{"compound": "t-phase Hf₀.₇₅Zr₀.₂₅O₂ (P42/nmc) with 6.25% Ca (cation-site basis) and 3.12% compensating O vacancies (O-site basis)", "system": "zero stress, one Hf₂₃Zr₇Ca₂O₆₂ special quasirandom structure (SQS)", "method": "HSE06 on r²SCAN+rVV10 geometries", "remark": "the same calculation in r2SCAN+rVV10 missed its lab check; the tetragonal cell is distorted, and is tetragonal only on average", "ΔE relative to the polar Pca2_1 phase [meV per formula unit]": -14.2}
{"compound": "monoclinic (P21/c) ZrO2 with Sc on 6.25% of the cation sites and W on 3.12% of the cation sites", "system": "stress-free, one quasi-random Zr29Sc2WO64 cell", "method": "r²SCAN+rVV10", "remark": "not checked against measurements", "ΔE relative to the polar Pca2_1 phase [meV per formula unit]": -33.3}
{"compound": "antipolar orthorhombic HfO₂ (Pbca) with 6.25% of the cations replaced by Sc and 3.12% of the anions by H", "system": "zero stress, one Hf₃₀Sc₂O₆₂H₂ special quasirandom structure (SQS)", "method": "HSE06 on r²SCAN+rVV10 geometries", "remark": "not checked against measurements", "ΔE relative to the polar Pca2_1 phase [meV per formula unit]": -11.5}
{"compound": "ZrO₂ in the antipolar Pbca structure, dual-substituted on the cation sublattice with 3.12% Ga and 3.12% V", "system": "zero stress, one Zr₃₀GaVO₆₄ special quasirandom structure (SQS)", "method": "LDA", "remark": "not checked against measurements", "ΔE relative to the polar Pca2_1 phase [meV per formula unit]": -6.3}
{"compound": "antipolar orthorhombic (Pbca) Hf0.25Zr0.75O2 with Ti on 6.25% of the cation sites", "system": "stress-free, one quasi-random Zr23Hf7Ti2O64 cell", "method": "LDA", "remark": "not checked against measurements", "ΔE relative to the polar Pca2_1 phase [meV per formula unit]": -12.4}
{"compound": "P42/nmc-phase ZrO₂ with 3.12% Mg cation substitution, charge-compensated by vacancies on 1.56% of O sites, plus uncompensated vacancies on another 3.12% of O sites", "system": "zero stress, one Zr₃₁MgO₆₁ special quasirandom structure (SQS)", "method": "HSE06 on r²SCAN+rVV10 geometries", "remark": "the same calculation in r2SCAN+rVV10 missed its lab check", "ΔE relative to the polar Pca2_1 phase [meV per formula unit]": 15.5}
{"compound": "t-phase Hf₀.₇₅Zr₀.₂₅O₂ (P42/nmc) with 3.12% Sr (cation-site basis) and 1.56% compensating O vacancies (O-site basis)", "system": "zero stress, one Hf₂₃Zr₈SrO₆₃ special quasirandom structure (SQS)", "method": "HSE06 on r²SCAN+rVV10 geometries", "remark": "the same calculation in r2SCAN+rVV10 missed its lab check; the tetragonal cell is distorted, and is tetragonal only on average", "ΔE relative to the polar Pca2_1 phase [meV per formula unit]": 33.6}
{"compound": "dual cation-doped m-HfO₂ (P21/c) with La on 12.5% and Si on 6.25% of cation sites and charge-compensating vacancies on 3.12% of O sites", "system": "zero stress, one Hf₂₆La₄Si₂O₆₂ special quasirandom structure (SQS)", "method": "HSE06 on r²SCAN+rVV10 geometries", "remark": "not checked against measurements; a more distorted form of the stress-free monoclinic phase is lower", "ΔE relative to the polar Pca2_1 phase [meV per formula unit]": -3.3}